* Mg2PoTe in #122: r2SCAN+rVV10 magnetization M 0.0 Bohr magnetons per atom
* Rb2CoFeO4 in C2: r2SCAN+U magnetization M 0.0 Bohr magnetons per atom
* NaPbF3 in P63: HSE06+D3 magnetization M 0.0 Bohr magnetons per atom
* InCu4Sc in #216: r2SCAN magnetization M 0.0 Bohr magnetons per atom
* TaZr2UC4 in #160: r2SCAN magnetization M 0.2 Bohr magnetons per atom
* CsGd2F7 in Cmmm: r2SCAN (remark: the magnetic order is undecided) magnetization M 1.4 Bohr magnetons per atom
* NiPd3S4 in P42/m: r2SCAN magnetization M 0.0 Bohr magnetons per atom
* AlInP2 in #122: HSEsol magnetization M 0.0 Bohr magnetons per atom